* CaNb2O6 [Pbcn], (010) surface: DFT (r2SCAN) surface energy per unit area 0.9 J m⁻²
* beta-PrZnPO [R-3m], (10-14) surface: DFT (r2SCAN) surface energy per unit area 0.7 J m⁻²
* Zr3Rh5 (0 0 1) [Cmcm, orthorhombic]: DFT (r2SCAN) surface energy per unit area 2.1 J m⁻²
* CaPdIn4 [Cmcm], (150) surface: DFT (r2SCAN) surface energy per unit area 0.8 J m⁻²
* CaBi4O9 [P2/c], (111) surface: r2SCAN+rVV10 surface energy per unit area 0.7 J m⁻²
* InGa2Te3 (4 0 1) [C2/m, monoclinic]: r2SCAN+rVV10 surface energy per unit area 0.2 J m⁻²
* InSb3Se6 [P21/m], (10-2) surface: r2SCAN+rVV10 surface energy per unit area 0.3 J m⁻²
* α-AgSbS2 [C2/c], (101) surface: r2SCAN+rVV10 surface energy per unit area 0.4 J m⁻²
* Ca7SnN6 [Ibam], (010) surface: DFT (r2SCAN) surface energy per unit area 1.1 J m⁻²
* CdSb2O6 (0001) [P-31m, trigonal]: r2SCAN+rVV10 (remark: may be polar) surface energy per unit area 1.9 J m⁻²
* NbPd7 (4 0 1) [Cmmm, orthorhombic]: DFT (r2SCAN) surface energy per unit area 1.7 J m⁻²
* NiCrO4·H2O (1 1 -2) [C2/c, monoclinic]: r2SCAN+U surface energy per unit area 0.5 J m⁻²
* Cu2CdSnTe3S (0 0 1) [Cm, monoclinic]: r2SCAN+rVV10 surface energy per unit area 0.4 J m⁻²
* AlS [R3m], (11-20) surface: DFT (r2SCAN) surface energy per unit area 0.9 J m⁻²
* orthorhombic Ca2Sn (1 0 1): DFT (r2SCAN) surface energy per unit area 0.8 J m⁻²
* Cu2SnTeS2 (1 1 2) [Imm2, orthorhombic]: DFT (r2SCAN) (remark: may be polar) surface energy per unit area 0.3 J m⁻²